First-principles data

According to HSE06, the MnGaB(110) surface [Cmmm] (slab thickness = 5.5 Å) has a calculated E_gap of 0.00 eV. At the vdW-DF-cx level, Nb4Rh [R-3m] shows a DOS within ~0.4 eV of EF of 0.939 states/eV per atom.